Calculated properties

With r2SCAN, we obtain for CaMgAgGa2 (I-4m2) a L* value of 80, a CIE a* of -2, a CIE 1976 b* coordinate of 2 and a CIE 1976 a,b chroma of 3.

Calculations on Ca₂In₆Sn (P-3m1, #164) with r2SCAN yield a L* value of 86, a CIE a* of 2, a CIE 1976 b* coordinate of -1 and a CIE 1976 a,b chroma of 2.

Calculations on Cr2NiRh5 (I4/mmm) with r2SCAN yield a L* value of 86, a CIE a* of 1, a CIE 1976 b* coordinate of -1 and a CIE 1976 a,b chroma of 1.

Calculations on BaAgAu2Ga2 (P-3m1) with r2SCAN yield a L* value of 79, a CIE a* of 5, a CIE 1976 b* coordinate of 5 and a CIE 1976 a,b chroma of 7.